Crystal  Symmetry  Case  Theory  Remark  Defect formation enthalpy ΔHf [eV]
GeAs  I4mm  neutral Ge interstitial, 32-atom cell, As-rich  vdW-DF-cx  doubtful: it includes the strain energy of another functional's geometry  2.34
In4P3As  Amm2  neutral P vacancy (site 1 of 2), 32-atom cell, from the pure elements  PET-MAD-S 1.6 (machine-learned potential)  -  2.55
6H-SiC  P63mc  neutral C vacancy (site 3 of 3), 48-atom cell, C-rich  PW91  doubtful: it includes the strain energy of another functional's geometry  3.96
B2 CoAl  Pm-3m  neutral Al-on-Co antisite, 32-atom cell, Al-rich  DFT (PBE)  -  0.64
SnSi4C5  R3m  neutral C-on-Si antisite (site 3 of 4), 40-atom cell, from the pure elements  PET-OMat-S (machine-learned potential)  -  4.28
SiO2  No. 1  V(O)^{×} (site 2 of 8), 24-atom cell, O-rich  r2SCAN meta-GGA  -  6.02
ordered AlP0.75As0.25  No. 6  Al(P)^{×} (site 1 of 3), 32-atom cell, from the pure elements  DFT (PBEsol)  -  4.34
ordered Ge2.5Si0.5N4  No. 82  V(Ge)^{×} (site 1 of 2), 28-atom cell, from the pure elements  PET-OMat-S (machine-learned potential)  -  7.64
ZrGeTe4  No. 36  V(Te)^{×} (site 1 of 4), 36-atom cell, from the pure elements  DFT (PBEsol)  doubtful: it includes the strain energy of another functional's geometry  0.69
ordered Hf0.4Zr0.2Ti0.4N  No. 12  V(N)^{×} (next to 2 Hf, 2 Ti and 2 Zr), 30-atom cell, from the pure elements  DFT (PBEsol)  -  3.19
ordered Bi2S1.5Te1.5  No. 1  V(S)^{×} (site 2 of 3), 30-atom cell, from the pure elements  DFT-LDA  doubtful: it includes the strain energy of another functional's geometry  2.01
ordered Cd0.5Zn0.5Al2O4  No. 216  V(O)^{×} (next to 3 Al and 1 Zn), 28-atom cell, from the pure elements  DFT (PBEsol)  -  5.92
ordered W0.5Mo0.5N  No. 156  V(Mo)^{×} (site 1 of 2), 32-atom cell, from the pure elements  DFT-LDA  -  1.11
Hf3TiC4  R-3m  neutral Hf vacancy (site 2 of 2), 32-atom cell, from the pure elements  SevenNet-l3i5 (machine-learned potential)  -  8.22
wurtzite GeC  -  V(C)^{×}, 48-atom cell, Ge-rich  DFT (PBE)  -  3.63
Hf3TiO8  I-42m  neutral H interstitial, 24-atom cell, from the pure elements  r2SCAN meta-GGA  doubtful: it includes the strain energy of another functional's geometry  2.23